DFT results

AM05 gives LaZrPd₆ (P4/mmm, #123) (remark: doubtful: it includes the strain energy of another functional's geometry) a ΔEf of -0.8 eV per atom. r²SCAN gives Cr₅W₂ (I4/mmm, #139) (remark: doubtful: a missing or small moment may come from starting with too little spin, or none) a ΔEf of 0.3 eV per atom. RPA@PBEsol predicts that Ru₅Ir (Cmmm, #65) (remark: doubtful: it includes the strain energy of another functional's geometry) has a ΔEf of 0.1 eV per atom. PBEsol gives BaGeSi (P213) a ΔEf of -0.5 eV per atom. PET-OMat-S (machine-learned potential) predicts that BeHg₂Zn₂Se₅ (R3m, #160) has a ΔEf of -0.4 eV per atom. PBEsol gives TlPbSbBr₆ (P312, #149) a ΔEf of -0.9 eV per atom. PBE+U predicts that SrMnSn2O7 (Ama2) has a ΔEf of -2.1 eV per atom. r²SCAN gives Cr2TiW2N5 (P3m1) (P3m1 order with 5% unlike pairs) (remark: doubtful: it includes the strain energy of another functional's geometry) a ΔEf of -0.7 eV per atom. MACE-MPA-0 (machine-learned potential) predicts that Fe₃Ni₄ (R3, #146) has a ΔEf of 0.0 eV per atom. r²SCAN predicts that TiPtSn (P6₃/mmc, #194) has a ΔEf of -0.7 eV per atom. optB88-vdW predicts that Ba₂Mg₂AsSbF₂ (P4mm, #99) (remark: doubtful: it includes the strain energy of another functional's geometry) has a ΔEf of -2.3 eV per atom. BEEF-vdW predicts that InGaPSb (P3m1) has a ΔEf of -0.2 eV per atom. HSE06 gives NaBaLaBr6 (P3) a ΔEf of -2.2 eV per atom. r²SCAN gives Mn₂CoPtNi₂ (P4mm, #99) (remark: doubtful) a ΔEf of -0.2 eV per atom. r2SCAN+rVV10 gives Sr₂VInAl₂S₈ (P4̄2m, #111) a ΔEf of -1.6 eV per atom. HSE06 gives SrCoHgGa2 (P4/mmm) (remark: doubtful: it includes the strain energy of another functional's geometry) a ΔEf of -0.2 eV per atom. PET-OMat-S (machine-learned potential) predicts that In₃Ga₂P₂Bi₃ (R3m, #160) has a ΔEf of 0.0 eV per atom. AM05 gives Fe5IrSi2 (P-4m2) a ΔEf of -0.4 eV per atom. LDA predicts that Fe2Co3Ge (P-3m1) (remark: doubtful: it includes the strain energy of another functional's geometry) has a ΔEf of -0.1 eV per atom. r²SCAN predicts that AgTiTe₂ (Cm, #8) has a ΔEf of -0.5 eV per atom. MACE-MPA-0 (machine-learned potential) predicts that Zr₃Co₃Zn₂Hg (Amm2, #38) (Amm2 order with 50% unlike pairs) has a ΔEf of -0.3 eV per atom. r2SCAN-L gives RbAg2AuSe2 (C2/m) (remark: doubtful: it includes the strain energy of another functional's geometry) a ΔEf of -0.5 eV per atom. OFR2 predicts that BaZnCu₂P₂ (P3̄m1, #164) has a ΔEf of -0.5 eV per atom. PET-OMAD-S (machine-learned potential) predicts that ordered HgSnS₀.₅Te₁.₅ (Pmmm, #47) has a ΔEf of -0.2 eV per atom. HSE06+D3(BJ) predicts that Sn₆H₁₆O₄P₂ (P1̄, #2) (remark: doubtful: it includes the strain energy of another functional's geometry) has a ΔEf of -0.2 eV per atom. PET-MAD-S 1.6 (machine-learned potential) gives TaTe₂ (Pa3̄, #205) (remark: doubtful: it includes the strain energy of another functional's geometry) a ΔEf of 0.0 eV per atom. optB86b-vdW gives LiInGa₄Se₈ (P4̄2m, #111) (remark: doubtful: it includes the strain energy of another functional's geometry) a ΔEf of -0.6 eV per atom. PBEsol gives CoNiCu (P4/nmm) a ΔEf of 0.0 eV per atom. PBEsol predicts that ScTi₃Si₂ (Fmm2, #42) has a ΔEf of -0.7 eV per atom. mBEEF gives PbAl₂SnO₆ (P4/mmm, #123) a ΔEf of -2.0 eV per atom. HSE06 gives PbSnZn₂Te₄ (C2/m, #12) (remark: doubtful: it includes the strain energy of another functional's geometry) a ΔEf of -0.3 eV per atom. SevenNet-0 (machine-learned potential) gives AgAu2Sn (Cmc21) (remark: doubtful: it relaxed to a cell whose proportions differ from the given one's by over 8%) a ΔEf of -0.1 eV per atom.